Calculated properties

According to MACE-MPA-0 (machine-learned potential), PbLiOI [C2/m] has a wavenumber of the lowest-lying optical phonon at the Brillouin zone centre (negative if imaginary) of 35.15 cm-1.

At the GGA-PBE level, MgZnGe2O6 [R3] shows an a-axis lattice constant of 5.025 angstrom, a c of 14.02 angstrom, a density of 5.378 g/cm³, an average nearest-neighbour interatomic distance of 1.927 angstrom and an average bond length from Ge to its 6 closest atoms of 1.933 angstrom.

According to DFT-LDA, a sheet of HfZrSeS2O3 (remark: doubtful) has an ionization energy of 5.43 eV.

According to HSE06@PBE, a (11-20) slab of BeHgCdTe3 [P3m1] (t_film = 6.7 Å) has an ionization energy of 5.66 eV.

According to revPBE, a (0 1 0) slab of Ta2AsP [Imm2] (t_film = 6.8 Å) has a workfunction of 4.64 eV.

According to r²SCAN, MgZnO2 [Pmn21] has an atomic volume of 12.3 A^3/atom.

According to GGA-PBEsol, a neutral indium self-interstitial in GaInPSb [R3m] (28-site supercell) has a largest displacement of a host atom of 2.611 angstrom.

At the GGA-PBE level, a (1 1 0) slab of HgCo2Ti [Fm-3m] (t_film = 8.6 Å) shows a workfunction of 4.51 eV.

At the HSE level, a (11-20) slab of ZrSrO2 [R3m] (t_film = 7.3 Å) (remark: doubtful) shows an ionization energy of 2.67 eV.

At the HSE06@PBE level, nitrogen incorporated on the oxygen sublattice (10-fold site) in ZrHfO4 [P-4m2] (12.5% N doping) shows a computed energy gap between occupied and unoccupied states of 1.859 eV, a total spin magnetic moment of the cell of 1 μ_B and a maximum local spin moment of 0.265 μ_B.

At the r²SCAN level, silicon incorporated on the nitrogen sublattice (next to 3 Al and 3 Y) in AlScY2N4 [R-3m] (1/16 substitution) shows a substitution energy of 3.82 eV.

At the vdW-DF-cx level, a (10-10) slab of C14 Laves phase Li2Ca (t_film = 5.3 Å) shows a N(E) within ~0.2 eV of EF of 0.755 states/eV per atom.